First-principles data

## the reaction SiI2N(C(CH3)(NCH3))(CH3)* → Me-amd* + SiI2* on Si-terminated MnP-type RhSi(011) (axes b < a < c), Me-amd: N,N'-dimethylacetamidinate
harmonic transition-state theory on r2SCAN+rVV10//rev-vdW-DF2 results
remark: the same calculation in rev-vdW-DF2 missed its lab check on barriers
log10(k1/s⁻¹), forward step, T = 200 °C: 5.2
log10(k1/s⁻¹), forward step, T = 300 °C: 6.4
log10(k1/s⁻¹), forward step, T = 400 °C: 7.3
log10 of the reverse rate coefficient in s⁻¹ per surface site at 300 °C, for unit coverages of the reacting species: 3.6

## H atom transfer from adsorbed AlHCl to the Al-terminated Al₃Ti(110) surface, leaving AlCl*
harmonic transition-state theory on optB88-vdW//rev-vdW-DF2 results
remark: the same calculation in rev-vdW-DF2 missed its lab check on barriers
log10(k1/s⁻¹), forward step, T = 200 °C: 9.8
log10(k1/s⁻¹), forward step, T = 300 °C: 10.4
log10(k1/s⁻¹), forward step, T = 400 °C: 10.9
log10 of the reverse rate coefficient in s⁻¹ per surface site at 300 °C, for unit coverages of the reacting species: 11.0

## gaseous B(OH)3, name: trihydroxyborane
ωB97X-D3(BJ) results
vibrational zero-point energy: 1.342 eV
lowest harmonic vibrational frequency: 428 1/cm
highest ν_harm: 3903 1/cm

## Re segregant at the N-terminated Mo(110)/WC-type TaN(0001) coincidence interface, substituting for Mo 3.1 Å from the interface plane, one solute atom per 1.05 nm², matched at 15:14 surface cells, rotated by 0.4°, TaN strained by 1.4% and -0.7%
DFT (r2SCAN) results
remark: not checked against measurements; an idealized interface, with no sites tried inside the TaN
segregation energy ΔE_seg from a bulk Mo substitutional site (negative if bound): -0.19 eV

## transition state of the gas-phase ligand exchange Ir(acac)(CO)2 + SiH2Cl2 → IrCl(CO)2 + SiH2ClOC(CH3)(CHC(CH3)(O)), singlet path, step 2 of 2; acac: acetylacetonate
ωB97X-D3(BJ) results
magnitude of the imaginary vibrational frequency: 137 1/cm
sum of Hirshfeld atomic charges Σq over the fragment from reactant 1: 0.14 e

## AlN (wurtzite), Sc content 8.33% of cation sites, (0001) film, in-plane biaxial strain +1%, a single quasi-random Al₄₄Sc₄N₄₈ configuration
DFT (LDA) results
remark: not checked against measurements
open-circuit longitudinal sound velocity along the c axis: 10.02 km/s

## hydroxylated alpha-Al₂O₃ (0001) surface with 15.3 bridging OH groups per square nanometre, reaction O-H* + HfBr4 → O-HfBr3* + HBr (first ligand exchange), 1.37 nm² slab cell
ωB97M-V//r2SCAN+rVV10 results
remark: r2SCAN+rVV10 missed its lab check on barriers; a lower path may exist
activation energy from the adsorbed state: 1.73 eV
TS energy vs. separated reactants: -1.23 eV
energy barrier of the reverse surface reaction, from adsorbed products: 0.99 eV

## β-Si₃N₄(0001) with 6.0 NH₂/nm² and 6.0 NH/nm², band of the bend of NH bonded to two Si (the highest in wavenumber of 3 such; one mode per cell) at the reacting site after the step N-H* + SiMe3Cl → N-SiMe2Cl* + CH4, lateral cell size 1.5 nm²
DFT-PBEsol results
remark: such values missed their lab check in r2SCAN+rVV10; the product may have lower forms
harmonic wavenumber: 1254 1/cm

## Mg3Au (P-3c1), r2SCAN structure
r2SCAN + Boltzmann transport with a constant mean free path results
remark: this method missed its lab check; the bands' parts of the mean Hall coefficient nearly cancel, so unequal scattering could change even its sign
Hall carrier concentration nH at 295 K (from the magnitude of the mean RH): 16.2 ×10²² cm⁻³
Hall mobility per nanometre of carrier mean free path (T = 295 K): 0.236 cm2/V·s

## cyclo[CH₂CH₂CH₂CH₂CH]* → cyclo[CH₂CH₂CH₂CHCH]* + H* on Al/Ir-terminated IrAl(110)
RPBE//rev-vdW-DF2 results
remark: not checked against measurements
reaction energy for separately adsorbed reactants and products: -0.45 eV

## free pair of neutral platinum atoms, lowest electronic state found, relative to the separated-atom limit
scalar-relativistic Hartree-Fock results
remark: not checked against measurements
interaction energy ΔE_int at 0.45 Å: 7971.2 eV
interaction energy ΔE_int at 0.5 Å: 5533.2 eV
interaction energy ΔE_int at 0.6 Å: 2844.3 eV
interaction energy ΔE_int at 0.7 Å: 1579.3 eV
interaction energy ΔE_int at 0.8 Å: 913.7 eV
interaction energy ΔE_int at 0.9 Å: 543.3 eV

## a bilayer of GaSe-type In2SSe (Se-In-In-S from the bottom) on InSe sliding from AbbA BaaB to AbbA CbbC stacking, sites lettered from the bottom, anions in capitals, strained to a common lattice
r2SCAN+rVV10 results
remark: not checked against measurements
lattice parameter: 3.966 angstrom
InSe layer biaxial strain: -0.97 %
biaxial strain of the GaSe-type In2SSe (Se-In-In-S from the bottom) layer: 0.93 %
magnitude of the electrostatic potential step across a lone GaSe-type In2SSe layer on this lattice: 0.169 V
change in the electrostatic potential offset (upper vacuum plateau minus lower): -0.4 mV
switchable 2D polarization (half the absolute change in out-of-plane dipole moment per unit area): 0.002 pC/m